Calculated properties

r2SCAN gives a pair made of oxygen-site fluorine and a hydrogen interstitial (F_O–H_i) in monoclinic gallium(III) oxide (charge 0, at a 3-fold site of O, C1 symmetry, local vibrational mode: the highest of 3, mainly a stretch of Ga-H) a share of the mode's kinetic energy (on the defect's H) of 0.98.

rev-vdW-DF2 gives SiICH2CHCH2(ads) → SiCH2CHCH2(ads) + I(ads) on Ni-terminated δ-Ni2Si(100) (axes b < a < c) a Si-I distance in the transition state (breaking bond) of 2.90 Å, a magnitude of the transition state's imaginary frequency (rigid slab) of 25 cm-1, a net Bader charge on the adsorbate in the transition state of 0.08 e and a zero-point correction to the forward barrier of -0.01 eV.

optB88-vdW//rev-vdW-DF2 gives the formation of Al(CH3CH(CH2)CH3)3Br* and TiBr3* from Al(CH3CH(CH2)CH3)3* and TiBr4* on the Al termination of Al3Ti(110) (remark: this method puts whole depositions too far uphill; the program warned about an electronic state) a reaction energy (each species adsorbed separately) of 0.07 eV.

transition-state theory on rev-vdW-DF2//r2SCAN+rVV10 gives the reaction RuO4 → RuO3* + O* at a full inhibitor layer of hexafluoroacetylacetone (enol) (bound by Hhfac → C5HO2F6* + ½ H2; 2.5 per nm²), less one molecule per cell, on clean Ru(0001) (surface cell area 1.57 nm², p = 10 Pa) (remark: not checked against measurements; from a constrained structure, not a true saddle; the inhibitors move aside, over an unknown barrier; with estimated vibrations) a log10 of the net rate per site in s⁻¹, ignoring competing reactions (150 °C) of 4.2, a log10 of the net rate per site in s⁻¹, ignoring competing reactions (250 °C) of 3.9 and a log10 of the net rate per site in s⁻¹, ignoring competing reactions (350 °C) of 3.5.